Computed values

Formula & Case & Theory & Remark & Result \\
\hline
amorphous HfO2 film surface with an areal OH density of 6.7/nm² & reaction OH* + AcOH → OAc* + H2O (AcOH = acetic acid), 1.19 nm² surface unit cell & r2SCAN+rVV10 & one patch of a glass that a learned potential made & product-state length of the newly formed Hf–O bond 2.24 Å \\
hydroxylated α-cristobalite SiO2(101) with 4.9 single silanols per nm² & reaction O-Hf(MeCp)2(OMe)* + H2O → O-Hf(MeCp)(OH)(OMe)* + MeCpH (co-reactant's ligand exchange; following O-H* + Hf(MeCp)2Me(OMe) → O-Hf(MeCp)2(OMe)* + CH4; the grafted Hf is bonded to one O of the surface), surface cell area 1.63 nm² & r2SCAN+rVV10 & - & bond distance of the new Hf-O bond in the product state 1.93 Å \\
4H-SiC(0001), with one OH on each top Si atom & reaction O-H* + Hf(NMe2)4 → O-Hf(NMe2)3* + HNMe2 (with further changes of bonds; Hf(NMe2)4 = tetrakis(dimethylamido)hafnium), 0.98 nm² cell & r2SCAN+rVV10 & includes a surface proton's move; on the hexagonally stacked one of this polytype's two terraces; other bonds change too & product-state length of the newly formed Hf–O bond 2.29 Å \\
hydroxylated monoclinic ZrO2(-111), with 4.5 bridging OH per nm² & reaction O-H* + HfCp(NMe2)3 → O-Hf(C5H5)(NMe2)2* + HNMe2 (HfCp(NMe2)3 = (cyclopentadienyl)tris(dimethylamido)hafnium), 1.33 nm² cell & r2SCAN+rVV10 & - & product-state length of the newly formed Hf–O bond 1.92 Å \\
hydroxylated bixbyite In2O3(111), with 3.4 bridging OH per nm² & reaction O-H* + Hf(NEtMe)4 → O-Hf(NEtMe)3* + HNEtMe (first ligand exchange), 1.78 nm² cell & r2SCAN+rVV10 & - & bond distance of the new Hf-O bond in the product state 2.01 Å \\